Computed values

[rev-vdW-DF2] SiH2I2 adsorbed on the Mo(111) surface (remark: some starts fell apart, so it may be short-lived): shortest I–Mo bond length between adsorbate and surface = 2.85 Å, shortest H–Mo bond length between adsorbate and surface = 2.14 Å, I–Si bond length in the adsorbate = 2.56 Å, longest intra-adsorbate Si-H bond length = 1.54 Å